DFT results

- Sn₄Au₄Sc₃Lu (P4̄3m): PET-OMAD-S (machine-learned potential) volume 22.4 Å³ per atom